DFT results

Task: estimate the r²SCAN result for tetragonal LaPd2Zn4 in P4_2/mnm.
Answer: Pd–Zn nearest-neighbor distance 2.59 Å and La–Pd nearest-neighbor distance 2.94 Å

Q: What does r²SCAN give for cubic Y6In2N in Fm-3m?
A: The Y–N nearest-neighbor distance is 2.37 Å and the Y–In nearest-neighbor distance is 3.44 Å.

Q: What does r²SCAN give for triclinic Na3Gd(PO4)2 in P-1?
A: The P–O nearest-neighbor distance is 1.52 Å, the Na–O nearest-neighbor distance is 2.27 Å and the Gd–O nearest-neighbor distance is 2.31 Å.

Task: estimate the r²SCAN result for monoclinic RaNp(PO4)2 in C2/c.
Answer: P–O nearest-neighbor distance 1.53 Å, Np–O nearest-neighbor distance 2.30 Å and Ra–O nearest-neighbor distance 2.81 Å

Task: estimate the r²SCAN result for TaZn2Al5 in C2/m.
Answer: NN Zn–Zn separation 2.54 Å, Zn–Al nearest-neighbor distance 2.62 Å and Ta–Al nearest-neighbor distance 2.72 Å

Task: estimate the r²SCAN result for CsCl-type GdZn.
Answer: Gd–Zn nearest-neighbor distance 3.10 Å

Q: What does r2SCAN+U give for tetragonal In2PuO6 in P4_2/mnm?
A: The Pu–O nearest-neighbor distance is 2.07 Å and the In–O nearest-neighbor distance is 2.15 Å.

Task: estimate the r²SCAN result for orthorhombic NiAsTe in Pmn2_1.
Answer: Ni–As nearest-neighbor distance 2.41 Å and Ni–Te nearest-neighbor distance 2.56 Å